DFT results

Formula	Space group	Theory	ΔE_hull [meV atom⁻¹]	Density [g/cc]	Energy of formation including the spin-orbit interaction [eV atom⁻¹]
SrPb₂CrF₈	No. 2	r2SCAN+U	62	6.03	-2.940